We ran HSE06 on orthorhombic Fe3NiGa12 (Amm2) and found that its total magnetic moment per atom is 0.12 μ_B/atom.
When a tin substitutional on germanium (site 2 of 3) in trigonal IrGe4 (P3_121) (1 out of 24) is calculated with HSE06, the substitutional energy is 0.17 eV.
When a neutral tantalum-site vacancy in orthorhombic TiTaB3 (Cmcm) (50-atom host supercell) is calculated with TM, the D(E) averaged from about 0.4 eV below to about 0.4 eV above EF is 0.216 states/eV per atom.
We ran HSE06 on neutral germanium on the tin site (next to 1 Ge, 2 Si and 1 Sn) in triclinic Sn5SiGe6 (P1) (24-atom host supercell) and found that its D(E) averaged from about 0.4 eV below to about 0.4 eV above EF is 0.053 states/eV per atom.
When an arsenic substitutional on selenium (next to 4 Cd) in trigonal Cd3Hg3S4Se2 (P3m1) (1 out of 6) is calculated with PBEsol+D3 (remark: doubtful: the moment doesn't fit the electron count, so bands are partly filled on this k-mesh), the net μ_spin per cell is 0.540 μB and the max. atomic spin moment ms is 0.184 μB.
When Hg2Zn4SSe5 (Cm) is calculated with HSE06, the formation energy from the elements is -0.67 eV/atom.
We ran r2SCAN on the (11-20) surface of ScSe (P63/mmc) (7.5 Å film) (remark: doubtful: it includes the strain energy of another functional's geometry) and found that its specific surface energy is 0.96 J m⁻².
When a (110)-oriented tetragonal Mg4AgGa5 surface (P4/mmm) (6.3-Å-thick slab) is calculated with vdW-DF2, the theoretical Eg is 0.00 eV.